Calculated properties

transition-state theory on rev-vdW-DF2//r2SCAN+rVV10 (no better than guessing on published processes) gives the initial uptake of MoF6 with no inhibitor on pristine NiAl(110) compared to amorphous Si3N4 bearing NH2 (4.3 nm⁻²) and NH (4.3 nm⁻²) (precursor supplied at 10 Pa) (remark: this method missed its lab check on sticking probabilities; first steps on ideal surfaces, not a film's selectivity; one patch of a glass that a learned potential made; the slab has a lower form; this approach missed its lab check on selectivity; uptake on NiAl(110) may be too high) a log10 of the uptake rate on NiAl(110) over that on Si3N4 at 250 °C of 2.2, a log10 of the uptake rate on NiAl(110) over that on Si3N4 at 400 °C of 2.9 and a log10 of the uptake rate on NiAl(110) over that on Si3N4 at 550 °C of 3.3.